| compound | case | theory | remark | result |
|---|---|---|---|---|
| a-SiO2 | one Cl2 molecule, diffusion bottleneck of a single cell, in an Si9O9 ring, centered 2.17 Å from the closest atom of the guest-free glass, closest contact d(Cl–O) = 2.71 Å | r2SCAN+rVV10 | not checked against measurements; a learned potential made the glass | ETS − E_gas for permeation (TS: highest point of the easiest path through the glass, gas: free-gas reference state) 1.21 eV; overall diffusion barrier along the optimal minimum-energy path (MEP) through the glass, referenced to the lowest-energy site 1.84 eV; zero-point contribution to the permeation barrier 0.04 eV |
| amorphous organosilicate dielectric (SiCOH) averaging 0.67 methyl groups per silicon atom (simulated as Si27C18O45H54) | one Ar atom, at the bottleneck of one simulation cell, centered 1.77 Å from the nearest atom of the unperturbed glass, shortest guest–host contact Ar···H 2.46 Å | r2SCAN on r2SCAN+rVV10 geometries | not checked against measurements; the glass is a bond-switching model; what the saddle joins is unconfirmed; the top is approximate, as no saddle converged | ETS − E_gas for permeation (TS: highest point of the easiest path through the glass, gas: free-gas reference state) 0.34 eV; overall diffusion barrier along the optimal minimum-energy path (MEP) through the glass, referenced to the lowest-energy site 0.36 eV |